We ran r2SCAN on HSE06 geometries on a carbon–silicon divacancy (V_C–V_Si) in 3C-SiC (F-43m, #216) (3C polytype, q = +1, S = 3/2, near-C3v symmetry) (remark: a state with opposed spins is lower; not HSE06's ground state) and found that its net spin on all the C atoms is 2.83 electrons and its net spin on all the Si atoms is 0.17 electrons.